crystal  space group  method  result
Na2Sm3O10B3  Cm  r2SCAN meta-GGA  ion-clamped dielectric constant 3.11; minimum optical phonon frequency at q = 0 -56 cm-1; max. Gamma-point phonon frequency (incl. LO/TO splitting) 1447 cm-1
CsSrI3 (cesium strontium iodide)  Pm-3m  r2SCAN meta-GGA  formation enthalpy -1.88 eV per atom
ZrNaS2  P-3m1  r2SCAN meta-GGA  formation enthalpy -1.72 eV per atom
CsAs  P63/mmc  r2SCAN meta-GGA  mass per unit volume 3.71 g/cc; energy above the convex hull of competing phases 69 meV per atom; atomization energy per atom 2.30 eV per atom